Substitutional Ti on the La site in hexagonal lanthanum(III) oxide (P-3m1) (charge 0, spin 1/2, about Cs symmetry, nucleus: La with 7 O at 2.37 to 2.79 Å, 3.95 Å from the atom with the most spin, mean of 2 alike) was studied in r2SCAN on HSE06 geometries (remark: hardly checked against measurements for such a metal; the isotropic part lacks core polarization), where its isotropic part of the ¹³⁹La hyperfine tensor equals -3.25 MHz and its b(¹³⁹La) (A∥ = a_iso + 2b) equals 0.30 MHz.